{"formula": "KNaS2O7", "sg": "P-1", "xc": "DD-r2SCANH", "lowest direct band-to-band transition energy minus band gap in DD-r2SCANH [eV]": 0.06}
{"formula": "Zn4Te3S", "sg": "P-43m", "xc": "DD-r2SCANH with spin-orbit coupling", "lowest direct band-to-band transition energy minus band gap in DD-r2SCANH [eV]": 0.00}
{"formula": "CuInSnS4 thiospinel", "sg": "Imma", "xc": "DD-r2SCANH with spin-orbit coupling", "lowest direct band-to-band transition energy minus band gap in DD-r2SCANH [eV]": 0.14}
{"formula": "In6S7", "sg": "P2_1/m", "xc": "DD-r2SCANH with spin-orbit coupling", "lowest direct band-to-band transition energy minus band gap in DD-r2SCANH [eV]": 0.00}
{"formula": "Bi7Ta3O18", "sg": "P1", "xc": "DD-r2SCANH with spin-orbit coupling", "lowest direct band-to-band transition energy minus band gap in DD-r2SCANH [eV]": 0.14}
{"formula": "CsLi2PSe4", "sg": "I-42m", "xc": "DD-r2SCANH with spin-orbit coupling", "lowest direct band-to-band transition energy minus band gap in DD-r2SCANH [eV]": 0.01}
{"formula": "CuCd2GaS4", "sg": "I-42m", "xc": "DD-r2SCANH with spin-orbit coupling", "lowest direct band-to-band transition energy minus band gap in DD-r2SCANH [eV]": 0.00}
{"formula": "Bi10Mo3O24", "sg": "C2", "xc": "DD-r2SCANH with spin-orbit coupling", "lowest direct band-to-band transition energy minus band gap in DD-r2SCANH [eV]": 0.03}
{"formula": "SrY2Se4", "sg": "Pnma", "xc": "DD-r2SCANH with spin-orbit coupling", "lowest direct band-to-band transition energy minus band gap in DD-r2SCANH [eV]": 0.00}
{"formula": "Mg2Zn3SeS4", "sg": "I-4m2", "xc": "DD-r2SCANH with spin-orbit coupling", "lowest direct band-to-band transition energy minus band gap in DD-r2SCANH [eV]": 0.00}
{"formula": "Sc3GaO6", "sg": "R-3", "xc": "DD-r2SCANH with spin-orbit coupling", "lowest direct band-to-band transition energy minus band gap in DD-r2SCANH [eV]": 0.11}
{"formula": "AgZn2GaS4", "sg": "I-42m", "xc": "DD-r2SCANH with spin-orbit coupling", "lowest direct band-to-band transition energy minus band gap in DD-r2SCANH [eV]": 0.00}
{"formula": "CdZnS2", "sg": "P-4m2", "xc": "DD-r2SCANH with spin-orbit coupling", "lowest direct band-to-band transition energy minus band gap in DD-r2SCANH [eV]": 0.00}
{"formula": "elpasolite Rb2NaYF6", "sg": "Fm-3m", "xc": "DD-r2SCANH with spin-orbit coupling", "lowest direct band-to-band transition energy minus band gap in DD-r2SCANH [eV]": 0.00}
{"formula": "Ca5(AsO4)3Cl", "sg": "P6_3", "xc": "DD-r2SCANH with spin-orbit coupling", "lowest direct band-to-band transition energy minus band gap in DD-r2SCANH [eV]": 0.00}
{"formula": "CNSF5", "sg": "Pnma", "xc": "DD-r2SCANH", "lowest direct band-to-band transition energy minus band gap in DD-r2SCANH [eV]": 0.00}
{"formula": "CuCd2GaSeS3", "sg": "Cm", "xc": "DD-r2SCANH with spin-orbit coupling", "lowest direct band-to-band transition energy minus band gap in DD-r2SCANH [eV]": 0.00}
{"formula": "Ba2PtTe", "sg": "Fm-3m", "xc": "DD-r2SCANH with spin-orbit coupling", "lowest direct band-to-band transition energy minus band gap in DD-r2SCANH [eV]": 0.00}
{"formula": "Ho3GaO6", "sg": "Cmc21", "xc": "DD-r2SCANH", "remark": "4f levels left out", "lowest direct band-to-band transition energy minus band gap in DD-r2SCANH [eV]": 0.13}
{"formula": "moganite (SiO2)", "xc": "DD-r2SCANH", "lowest direct band-to-band transition energy minus band gap in DD-r2SCANH [eV]": 0.19}
{"formula": "Mg2CdZn2S5", "sg": "Cm", "xc": "DD-r2SCANH with spin-orbit coupling", "lowest direct band-to-band transition energy minus band gap in DD-r2SCANH [eV]": 0.00}
{"formula": "AlSiS", "sg": "R-3m", "xc": "DD-r2SCANH", "lowest direct band-to-band transition energy minus band gap in DD-r2SCANH [eV]": 0.80}
{"formula": "YGaN2", "sg": "Pna2_1", "xc": "DD-r2SCANH with spin-orbit coupling", "lowest direct band-to-band transition energy minus band gap in DD-r2SCANH [eV]": 0.00}
{"formula": "In8Te12S3", "sg": "C2/c", "xc": "DD-r2SCANH with spin-orbit coupling", "lowest direct band-to-band transition energy minus band gap in DD-r2SCANH [eV]": 0.00}
{"formula": "Cd4Te2SeS", "sg": "I-42m", "xc": "DD-r2SCANH with spin-orbit coupling", "lowest direct band-to-band transition energy minus band gap in DD-r2SCANH [eV]": 0.00}
{"formula": "Hf3GeO8", "sg": "I-42m", "xc": "DD-r2SCANH with spin-orbit coupling", "lowest direct band-to-band transition energy minus band gap in DD-r2SCANH [eV]": 0.14}
{"formula": "P4O9", "sg": "R-3c", "xc": "DD-r2SCANH", "lowest direct band-to-band transition energy minus band gap in DD-r2SCANH [eV]": 0.09}
{"formula": "calcite-type InBO3", "xc": "DD-r2SCANH with spin-orbit coupling", "lowest direct band-to-band transition energy minus band gap in DD-r2SCANH [eV]": 0.50}
{"formula": "CuCdGaS3", "sg": "Cm", "xc": "DD-r2SCANH with spin-orbit coupling", "lowest direct band-to-band transition energy minus band gap in DD-r2SCANH [eV]": 0.00}
{"formula": "Ca3Zr2O7", "sg": "Cmcm", "xc": "DD-r2SCANH with spin-orbit coupling", "lowest direct band-to-band transition energy minus band gap in DD-r2SCANH [eV]": 0.00}
{"formula": "Sr3Hf2O7", "sg": "Ccce", "xc": "DD-r2SCANH with spin-orbit coupling", "lowest direct band-to-band transition energy minus band gap in DD-r2SCANH [eV]": 0.00}
{"formula": "In2Si2O7", "sg": "C2/m", "xc": "DD-r2SCANH with spin-orbit coupling", "lowest direct band-to-band transition energy minus band gap in DD-r2SCANH [eV]": 0.12}